Calculated properties

BLYP run on LaY4Se5 [R-3m], neutral H interstitial, 30-atom cell finished: density of states within about 0.4 eV of the Fermi energy = 0.508 states/eV per atom
DFT-PBEsol run on PtPd3Te8 [C2/m] finished: density of states within about 0.4 eV of the Fermi energy = 0.445 states/eV per atom